r²SCAN gives Ni10SiGe (space group P-1) (remark: doubtful: it includes the strain energy of another functional's geometry) a mixing enthalpy with respect to C2/m Ni<sub>5</sub>Si and C2/m Ni<sub>5</sub>Ge of 1.113 meV per atom.